DFT results

GGA-PBEsol run on MnSmGe (P4/nmm) finished: total magnetic moment per atom = 2.73 Bohr magnetons per atom
DFT-LDA run on FeHfBa2O6 (Fm-3m) finished: total magnetic moment per atom = 0.20 Bohr magnetons per atom
HSE run on Fe2CoNiGe8 (Immm), +1.6% biaxial strain in the (010) plane, other dimensions held finished: total magnetic moment per atom = 0.19 Bohr magnetons per atom
r²SCAN run on Ti2ZrTaO8 (P422) finished: total magnetic moment per atom = 0.08 Bohr magnetons per atom
r²SCAN run on VCrMnGe (F-43m), -3.6% uniaxial strain along [110], other dimensions held (remark: doubtful) finished: total magnetic moment per atom = 0.50 Bohr magnetons per atom
TASK run on CrRbSe2O8 (P-3), using the RbCrS2O8 cell parameters finished: total magnetic moment per atom = 0.25 Bohr magnetons per atom
WC run on MgNiAs (F-43m), using the NiZnAs cell parameters finished: total magnetic moment per atom = 0.00 Bohr magnetons per atom
GGA-PBEsol run on Mn3NP (Cmcm), spins ferromagnetic finished: total magnetic moment per atom = 1.10 Bohr magnetons per atom
HSE run on Eu2H3Br (P-3m1) finished: total magnetic moment per atom = 2.33 Bohr magnetons per atom
optB88-vdW+U run on Fe3As2O8 (P-1), ε_biax = +2% in the (001) plane finished: total magnetic moment per atom = 0.92 Bohr magnetons per atom
HISS run on CoNb (R-3m) finished: total magnetic moment per atom = 0.87 Bohr magnetons per atom
r²SCAN run on Sc2Fe2CSn2 (C2/m), AFM, alternating (010) planes finished: total magnetic moment per atom = 0.00 Bohr magnetons per atom
HSE run on NiTiCl6 (P-31m) finished: total magnetic moment per atom = 0.25 Bohr magnetons per atom
SCAN run on GaMn4C2As (P-6m2), pressurized to 3 GPa finished: total magnetic moment per atom = 1.08 Bohr magnetons per atom
DFT-LDA run on Ti4CoCu8Al3 (P4/mmm), at 8 GPa finished: total magnetic moment per atom = 0.08 Bohr magnetons per atom
r²SCAN run on Pd2Fe3Mn2 (I4mm) (remark: doubtful: the cells may be in different spin or electronic states, so their differences needn't come from the stated change) finished: total magnetic moment per atom = 1.76 Bohr magnetons per atom